Computed values

optB88-vdW//rev-vdW-DF2 predicts that RuO(Me-amd)* on Ru(10$\bar{1}$5) (Me-amd: N,N'-dimethylacetamidinate) (remark: the same calculation in rev-vdW-DF2 missed its lab check) has a ΔE$_f$ (vs. Ru(s), CH$_4$(g), NH$_3$(g), H$_2$O(g), H$_2$(g)) of 1.80 eV.
DFT-HSE06 predicts that fluorine incorporated in place of oxygen in a low-density amorphous InGaZnO$_4$ network (mass density 5.53 g/cm³) (mean over 5 sites with 1 In + 1 Ga + 1 Zn around the defect's anion, Fermi level at the conduction band minimum, against ½F2 and ½O2) (remark: a learned potential made the glass; not checked against measurements) has a formation energy at charge +1 of -0.49 eV.
RPBE//rev-vdW-DF2 predicts that CH$_3$C(CH)OH adsorbed on the Mo(110) surface (remark: the same calculation in rev-vdW-DF2 missed its lab check) has an E$_f$ [CH$_4$(g)/H$_2$O(g)/H$_2$(g) reference] of 3.07 eV.
rev-vdW-DF2 gives CH2CHCHC adsorbed on Rh(111) (remark: this method missed its lab check) an E$_{form}$ using CH$_4$ gas and H$_2$ gas as references of 3.21 eV.